Computed values

Sc5ZrRh6 (Cmmm), (010) surface, 13.5 Å film by r2SCAN → specific surface energy 1.7 J/m^2
Zr2ZnIn, (100) film, about 11 Å thick ({110} on the underlying tetragonal axes), with Cd for the outermost In by PBEsol → average distance from each atom to its closest neighbor 2.952 angstrom, distance between the outermost atomic planes 8.748 angstrom, first-neighbor distance from a substitutional site to the film's host atoms 3.026 angstrom
(100) intermetallic ZrAgAl surface (Cmcm), 9.3 Å film by r²SCAN-L → near-Fermi-level density of states (DOS, window half-width ≈ 0.2 eV) 0.545 states/eV per atom
intermetallic LaY₂Pd₉ (P4/mmm), Cu_Pd (site 2 of 4), 1 in 18 by HSE06 (remark: doubtful: it includes the strain energy of another functional's geometry) → substitutional energy 0.7 eV
beryllium zinc telluride (BeZnTe₂) (I4̄2d) by PBEsol → hole conductivity effective mass (directional harmonic mean) 0.255 m0, Hill shear modulus 31.45 GPa, E_VRH 79.28 GPa, elastic constant C11 84.91 GPa, elastic constant C12 41.04 GPa
Cs₃TeO₄F (P4̄3m), Fᵢ×, 36-atom cell by r²SCAN+rVV10 → total spin moment per cell 1 Bohr magnetons, maximum atom-resolved spin moment 0.580 Bohr magnetons
(010) InGa₃N₂Sb₂ surface (Cm), 3.8 Å film by HSE06 (remark: doubtful: it includes the strain energy of another functional's geometry) → specific surface energy 0.1 J/m^2
mercury zinc selenide (HgZnSe₂) (Cm) by PBEsol → volume 25 Å³ per atom
intermetallic Ti₃TaRu₃Co (P4mm), V_Ti× (site 3 of 3), 32-atom cell, from the pure elements by SevenNet-l3i5 (machine-learned potential) → energy of formation 2.6 eV
GeSi₁₅ (R3), Al_Si (site 5 of 7), 1 in 30 by r2SCAN → a-axis lattice constant 9.462 angstrom, lattice parameter c 11.51 angstrom, ⟨d⟩ from the doped site to its 4 NNs 2.462 angstrom, relative variation of the volume per atom 0.440 %
Rb2In2As2O (C2/m), (010) surface, 4.3 Å film by r2SCAN → conduction band minimum below the vacuum level 1.7 eV
stannite-type Cu₂CdSiTe₄, Ga_Cd, 1 in 4 by TPSSh → total spin moment per cell 1 Bohr magnetons, maximum atom-resolved spin moment 0.185 Bohr magnetons
(112̄0) BeZn₄S₃Te₂ surface (R3m), 5.9 Å film by r2SCAN → specific surface energy 0.3 J/m^2
(100) intermetallic PdAuAg₄ surface (C2/m), 17.0 Å film by r²SCAN+SOC (remark: doubtful: it includes the strain energy of another functional's geometry) → specific surface energy 1.1 J/m^2
(100) Cs₂SnCl₂At₂ surface (I4/mmm), 13.9 Å film by HSE06 → average distance from each atom to its closest neighbor 3.138 angstrom, vertical distance between the film's topmost and bottommost nuclei 11.34 angstrom, shortest nearest-neighbor distance 2.651 angstrom
Ir₂CoPtGe₄Si₄ (P2/m) by PET-OMat-S (machine-learned potential) → Hill shear modulus 19.84 GPa, E_VRH 56.86 GPa, max. Γ phonon freq. (computed cell) 308.1 1/cm, enthalpy of mixing ΔH_mix from the R3̄m end members IrPtGe₂Si₂ and IrCoGe₂Si₂ 2.193 meV per atom, Voigt-Reuss-Hill Poisson ratio ν_VRH 0.433, polycrystalline longitudinal elastic wave velocity v_l 4.344 km s⁻¹
(101̄0) intermetallic YCoGa surface (P6̄2m), 11.9 Å film by HSE12s (remark: doubtful: it includes the strain energy of another functional's geometry) → specific surface energy 1.5 J/m^2
monoclinic wolframite scandium orthoniobate by MACE-MPA-0+D3(BJ) (machine-learned potential) → formation enthalpy -3.2 eV/atom
(110) intermetallic Ta₄WMo surface (P4/mmm), 9.1 Å film by LDA → work function 4.9 eV
intermetallic ZrRh₂, (100) thin film, about 11 Å thick by r2SCAN → near-Fermi-level density of states (DOS, window half-width ≈ 0.2 eV) 0.754 states/eV per atom
TaSn₄S₅Se₅ (Cm), 2D form, 1 layer by SG4 (remark: doubtful) → work function 5.3 eV
perovskite potassium zinc trifluoride (Pm3̄m), Na_K, 1 in 8 by PBEsol → a-axis lattice constant 4.050 angstrom, ⟨d⟩ from the doped site to its 12 NNs 2.831 angstrom, relative variation of the volume per atom -0.612 %
BaNbP₂O₈ (P3̄m1) by PBEsol → near-Fermi-level density of states (DOS, window half-width ≈ 0.4 eV) 0.364 states/eV per atom, Hill shear modulus 40.38 GPa, E_VRH 102.1 GPa, elastic constant C11 164.0 GPa, elastic constant C12 70.88 GPa, elastic constant C13 39.77 GPa
iridium antimonide (IrSb) (P6₃/mmc), (112̄0) slab, 12.0 Å film by optB86b-vdW → near-Fermi-level density of states (DOS, window half-width ≈ 0.2 eV) 0.435 states/eV per atom